Calculations on an O atom (neighbours Ga at 1.92 Å (which has 5 O), Zn at 1.98 Å (5 O), In at 2.08 Å (6 O)) in a-InGaZnO4 (cooling rate 270 K/ps) (pristine structure from quench run 8, 1 eV line broadening, absolute energy scale set by the measured peak of ZnO) with r2SCAN with a full core hole (remark: such values missed their lab check; a learned potential made the glass) yield a X-ray absorption onset E_onset at the O K edge (0.25 Mb criterion) of 531.73 eV, a centroid energy of the O K-edge absorption spectrum between 528 and 548 eV of 538.44 eV, an energy of the 1st of 4 peaks in the oxygen K-edge X-ray absorption spectrum of 533.2 eV, an absorption peak position E_peak at the O K edge (peak 2 of 4) of 537.3 eV, an O K-edge XANES peak position (peak 3 of 4) of 538.9 eV and an oxygen K-edge absorption peak energy (4th of 4 peaks) of 540.9 eV.